A Tc-for-Sn substitution in rutile SnO2 (net magnetization 2 μB (q = +1), 3 μB (q = 0)) was studied in hybrid DFT (HSE06) (remark: such barriers missed their lab check, and real ones can be far lower), where its classical electron trapping barrier from configuration-coordinate potential energy curves, defect charge +1 before capture equals 0.06 eV, its electron capture barrier from Marcus theory (initial charge state +1) equals 0.07 eV, its classical barrier for hole capture at charge state 0 (configuration-coordinate diagram) equals 0.17 eV and its Marcus hole-capture barrier, q = 0 equals 0.13 eV.